crystal  space group  case  theory  remark  log10 of the vacancy concentration per host atom required to trap 50% of the F at 100 °C  log10 of the vacancy concentration per host atom required to trap 50% of the F at 400 °C  log10 of the vacancy concentration per host atom required to trap 50% of the F at 800 °C
PtAl2  Fm-3m  F trapped at a vacancy of Pt  DFT-r2SCAN  not checked against measurements; the lowest interstitial has a host atom off its site, which may take a high barrier to reach; in the undisturbed crystal it would dissolve less, bind to vacancies more strongly and perhaps move faster  -24.6  -13.7  -8.7
N1 V2  P-31m  fluorine trapped by the vanadium vacancy  DFT-r2SCAN  not checked against measurements  -26.7  -15.2  -9.8